DFT results

crystal & symmetry & functional & result \\
\hline
GaNb(PO$_4$)$_2$(SO$_4$) & Cc, No. 9 & r2SCAN & electrons per atom (filled shells, P 3p) 1.0; band centre from the valence band top (filled shells, P 3p) -5.10 eV; electrons per atom (filled shells, S 3p) 1.2; band centre from the valence band top (filled shells, S 3p) -6.81 eV; electrons per atom (filled shells, O 2p) 4.9; band centre from the valence band top (filled shells, O 2p) -3.08 eV \\
Sc6TiSe8 & Fm-3m & r2SCAN & electrons per atom (filled shells, Sc 3d) 1.9; electrons per atom (filled shells, Ti 3d) 2.9; band centre from the Fermi level (filled shells, Ti 3d) -1.78 eV; electrons per atom (filled shells, Se 4p) 4.8; band centre from the Fermi level (filled shells, Se 4p) -4.70 eV \\
Sr2Pt4Ga3Bi & P-4m2 & r2SCAN & electrons per atom (filled shells, Pt 5d) 9.1; band centre from the Fermi level (filled shells, Pt 5d) -3.34 eV; electrons per atom (filled shells, Ga 4s) 1.4; band centre from the Fermi level (filled shells, Ga 4s) -6.63 eV; electrons per atom (filled shells, Ga 4p) 2.3; band centre from the Fermi level (filled shells, Ga 4p) -3.31 eV \\
VNi14As & P4/mmm & r2SCAN & electrons per atom (filled shells, V 3d) 3.9; band centre from the Fermi level (filled shells, V 3d) -2.71 eV; electrons per atom (filled shells, Ni 3d) 8.8; band centre from the Fermi level (filled shells, Ni 3d) -2.27 eV; electrons per atom (filled shells, As 4s) 1.7; band centre from the Fermi level (filled shells, As 4s) -12.95 eV \\
La$_{18}$Co$_{28}$In$_3$ & I4/mmm, No. 139 & r2SCAN & electrons per atom (filled shells, La 5d) 2.4; band centre from the Fermi level (filled shells, La 5d) -2.12 eV; electrons per atom (filled shells, La 4f) 0.2; band centre from the Fermi level (filled shells, La 4f) -1.56 eV; electrons per atom (filled shells, Co 3d) 7.7; band centre from the Fermi level (filled shells, Co 3d) -2.45 eV \\
BaInF5 & No. 14 & r2SCAN & electrons per atom (filled shells, Ba 5p) 5.9; band centre from the valence band top (filled shells, Ba 5p) -8.14 eV; electrons per atom (filled shells, In 5s) 0.4; band centre from the valence band top (filled shells, In 5s) -3.84 eV; electrons per atom (filled shells, In 5p) 0.5; band centre from the valence band top (filled shells, In 5p) -2.22 eV \\
Sr$_2$Rh$_4$Ga$_3$Sn & P$\bar{4}$m2, No. 115 & r2SCAN & electrons per atom (filled shells, Sn 5s) 1.4; band centre from the Fermi level (filled shells, Sn 5s) -7.91 eV; electrons per atom (filled shells, Sn 5p) 2.6; band centre from the Fermi level (filled shells, Sn 5p) -3.37 eV \\
NbV$_5$Sn$_2$ & P$\bar{4}$m2, No. 115 & r2SCAN & electrons per atom (filled shells, Sn 5p) 3.2; band centre from the Fermi level (filled shells, Sn 5p) -3.34 eV \\
Ba$_2$AuScO$_6$ & R$\bar{3}$m, No. 166 & r2SCAN & electrons per atom (filled shells, O 2p) 5.1; band centre from the valence band top (filled shells, O 2p) -1.77 eV \\
ZnVO(AsO$_4$) & Pnma, No. 62 & r2SCAN & electrons per atom (filled shells, As 4p) 1.2; band centre from the valence band top (filled shells, As 4p) -7.55 eV; electrons per atom (filled shells, O 2p) 5.1; band centre from the valence band top (filled shells, O 2p) -5.15 eV \\
LiBaPuTe$_3$ & Cmcm, No. 63 & r2SCAN+rVV10 & electrons per atom (filled shells, Ba 5p) 6.0; band centre from the valence band top (filled shells, Ba 5p) -13.36 eV; electrons per atom (filled shells, Pu 6d) 2.2; electrons per atom (filled shells, Pu 5f) 5.4; band centre from the valence band top (filled shells, Pu 5f) -0.68 eV; electrons per atom (filled shells, Te 5s) 1.7 \\
CsNO$_3$ & Pmmn, No. 59 & r2SCAN & electrons per atom (filled shells, Cs 5p) 6.0; band centre from the valence band top (filled shells, Cs 5p) -6.14 eV; electrons per atom (filled shells, N 2p) 1.8; band centre from the valence band top (filled shells, N 2p) -7.79 eV; electrons per atom (filled shells, O 2p) 4.5; band centre from the valence band top (filled shells, O 2p) -3.01 eV \\
Sc$_6$P$_3$Se$_2$S & C2/m, No. 12 & r2SCAN & electrons per atom (filled shells, Sc 3d) 1.9; band centre from the Fermi level (filled shells, Sc 3d) -3.39 eV; electrons per atom (filled shells, P 3p) 4.1; band centre from the Fermi level (filled shells, P 3p) -3.58 eV; electrons per atom (filled shells, Se 4p) 4.8; band centre from the Fermi level (filled shells, Se 4p) -4.72 eV \\
Zr3Fe8Ga & R3m & r2SCAN & electrons per atom (filled shells, Ga 4p) 2.6; band centre from the Fermi level (filled shells, Ga 4p) -3.26 eV \\
Hf5In3P & P63/mcm & r2SCAN & electrons per atom (filled shells, Hf 5d) 3.1; band centre from the Fermi level (filled shells, Hf 5d) -2.03 eV; electrons per atom (filled shells, In 5s) 1.1; band centre from the Fermi level (filled shells, In 5s) -6.06 eV; electrons per atom (filled shells, In 5p) 2.5; band centre from the Fermi level (filled shells, In 5p) -2.35 eV \\
Na$_3$InSb$_2$ & P2$_1$/c, No. 14 & r2SCAN+rVV10 & electrons per atom (filled shells, In 5s) 1.2; band centre from the valence band top (filled shells, In 5s) -5.91 eV; electrons per atom (filled shells, In 5p) 2.0; electrons per atom (filled shells, Sb 5s) 1.6; band centre from the valence band top (filled shells, Sb 5s) -8.71 eV; electrons per atom (filled shells, Sb 5p) 4.2 \\
Y5Rh2Sb & I4/mcm & r2SCAN & electrons per atom (filled shells, Sb 5p) 3.9; band centre from the Fermi level (filled shells, Sb 5p) -3.15 eV \\
Mg$_4$Pd$_2$GeSi & P$\bar{6}$m2, No. 187 & r2SCAN & electrons per atom (filled shells, Pd 4d) 9.4; band centre from the Fermi level (filled shells, Pd 4d) -4.40 eV; electrons per atom (filled shells, Ge 4s) 1.6; band centre from the Fermi level (filled shells, Ge 4s) -9.29 eV; electrons per atom (filled shells, Ge 4p) 3.7; band centre from the Fermi level (filled shells, Ge 4p) -3.58 eV \\
Rh$_2$Zn$_6$Ga & C2/m, No. 12 & r2SCAN & electrons per atom (filled shells, Ga 4p) 2.8; band centre from the Fermi level (filled shells, Ga 4p) -4.46 eV \\
MgV$_6$O$_5$F$_{19}$ & P1, No. 1 & r2SCAN+U+rVV10 & electrons per atom (filled shells, V 3d) 2.7; band centre from the valence band top (filled shells, V 3d) -5.26 eV; electrons per atom (filled shells, O 2p) 4.6; band centre from the valence band top (filled shells, O 2p) -4.33 eV; electrons per atom (filled shells, F 2p) 5.5; band centre from the valence band top (filled shells, F 2p) -4.85 eV \\
Sc$_2$Zr$_4$Sn$_3$N$_3$ & C2/c, No. 15 & r2SCAN & electrons per atom (filled shells, Sn 5p) 2.8; band centre from the Fermi level (filled shells, Sn 5p) -3.23 eV; electrons per atom (filled shells, N 2p) 4.1; band centre from the Fermi level (filled shells, N 2p) -5.16 eV \\
Ca$_2$RhH$_5$ & I4mm, No. 107 & r2SCAN & electrons per atom (filled shells, Rh 4d) 8.6; band centre from the valence band top (filled shells, Rh 4d) -2.97 eV; electrons per atom (filled shells, H 1s) 1.4; band centre from the valence band top (filled shells, H 1s) -4.63 eV \\
Mn$_2$Pd$_9$Ag & P4/mmm, No. 123 & r2SCAN & electrons per atom (filled shells, Mn 3d) 5.4; band centre from the Fermi level (filled shells, Mn 3d) -2.90 eV; electrons per atom (filled shells, Pd 4d) 9.4; band centre from the Fermi level (filled shells, Pd 4d) -2.56 eV; electrons per atom (filled shells, Ag 4d) 9.8; band centre from the Fermi level (filled shells, Ag 4d) -4.37 eV \\
Pd7GeSb2 & I4/mmm & r2SCAN & electrons per atom (filled shells, Sb 5s) 1.6; band centre from the Fermi level (filled shells, Sb 5s) -10.31 eV; electrons per atom (filled shells, Sb 5p) 3.3; band centre from the Fermi level (filled shells, Sb 5p) -4.19 eV \\
Ba$_3$OTe$_2$ & Pnma, No. 62 & r2SCAN+rVV10 & electrons per atom (filled shells, Ba 5p) 5.9; band centre from the valence band top (filled shells, Ba 5p) -12.13 eV; electrons per atom (filled shells, O 2p) 5.4; band centre from the valence band top (filled shells, O 2p) -1.37 eV; electrons per atom (filled shells, Te 5s) 1.9; band centre from the valence band top (filled shells, Te 5s) -9.30 eV \\
TiPd2 & I4/mmm & r2SCAN & electrons per atom (filled shells, Ti 3d) 2.7; band centre from the Fermi level (filled shells, Ti 3d) -2.19 eV; electrons per atom (filled shells, Pd 4d) 9.3; band centre from the Fermi level (filled shells, Pd 4d) -3.25 eV \\
La$_3$Rh$_2$PdIn$_3$ & P$\bar{6}$2m, No. 189 & r2SCAN & electrons per atom (filled shells, La 5d) 2.1; band centre from the Fermi level (filled shells, La 5d) -2.22 eV; electrons per atom (filled shells, La 4f) 0.2; band centre from the Fermi level (filled shells, La 4f) -1.56 eV; electrons per atom (filled shells, Rh 4d) 8.4; band centre from the Fermi level (filled shells, Rh 4d) -2.09 eV \\
Mg3Pd12Ag & P4/mmm & r2SCAN & electrons per atom (filled shells, Pd 4d) 9.4; band centre from the Fermi level (filled shells, Pd 4d) -2.50 eV; electrons per atom (filled shells, Ag 4d) 9.8; band centre from the Fermi level (filled shells, Ag 4d) -4.40 eV \\
Y$_2$Zn$_7$Al & P$\bar{4}$m2, No. 115 & r2SCAN & electrons per atom (filled shells, Y 4d) 2.6; band centre from the Fermi level (filled shells, Y 4d) -1.93 eV; electrons per atom (filled shells, Zn 3d) 10; band centre from the Fermi level (filled shells, Zn 3d) -7.45 eV; electrons per atom (filled shells, Al 3p) 3.3; band centre from the Fermi level (filled shells, Al 3p) -2.95 eV \\
AsTeSe3 & P21/m & r2SCAN+rVV10 & electrons per atom (filled shells, As 4s) 1.9; band centre from the Fermi level (filled shells, As 4s) -10.67 eV; electrons per atom (filled shells, As 4p) 2.8; electrons per atom (filled shells, Te 5s) 2.0; band centre from the Fermi level (filled shells, Te 5s) -11.50 eV; electrons per atom (filled shells, Te 5p) 3.5 \\
MnPt$_3$Te$_8$ & R$\bar{3}$m, No. 166 & r2SCAN+rVV10 & electrons per atom (filled shells, Mn 3d) 5.5; band centre from the Fermi level (filled shells, Mn 3d) -3.43 eV; electrons per atom (filled shells, Pt 5d) 8.8; band centre from the Fermi level (filled shells, Pt 5d) -4.27 eV; electrons per atom (filled shells, Te 5s) 1.9; band centre from the Fermi level (filled shells, Te 5s) -11.66 eV \\
Sc$_6$In$_2$CO & Fm$\bar{3}$m, No. 225 & r2SCAN & electrons per atom (filled shells, C 2p) 3.5; band centre from the Fermi level (filled shells, C 2p) -3.14 eV; electrons per atom (filled shells, O 2p) 5.0; band centre from the Fermi level (filled shells, O 2p) -6.77 eV \\